ZrTi2NiSi4 (Pm) by DFT-PBEsol => density of states within about 0.4 eV of the Fermi level 0.569 states/eV per atom
CeAuGe (P6_3mc, hexagonal) by MVS => density of states within about 0.4 eV of the Fermi level 0.736 states/eV per atom, spin polarisation near the Fermi level 70.97 %
Pb2SeS (R-3m, rhombohedral), 2 + 2 superlattice by DFT-r2SCAN => shear modulus (Hill average) 30.70 GPa, Young's modulus (Hill average) 77.55 GPa, Poisson's ratio (Hill average) 0.263, longitudinal speed of sound in a polycrystal 3.504 km/s, transverse speed of sound in a polycrystal 1.986 km/s, elastic Debye temperature 216.4 K
MgAuB4 (P6/mmm, hexagonal), 2 + 2 superlattice by DFT-r2SCAN => density 7.243 g/cm³, mean distance to the nearest neighbour 2.022 Å, lattice constant a 3.053 Å, lattice constant c 15.02 Å, mean distance from Mg to its 12 nearest neighbours 2.462 Å, mean distance from Au to its 12 nearest neighbours 2.694 Å
Hf2Ni3CuGa2 (P3m1, trigonal) by DFT-PBEsol => density of states within about 0.4 eV of the Fermi level 0.516 states/eV per atom
YNi2SiGe (Pma2), 2 + 2 superlattice by DFT-PBEsol => energy of formation -0.84 eV/atom
Zr6PtPd (Pm-3, cubic) by HSE12s => calculated band gap 0.00 eV
Ta5VPdAu (Pmm2, orthorhombic), 1 + 1 superlattice by DFT (LDA) => calculated band gap 0.00 eV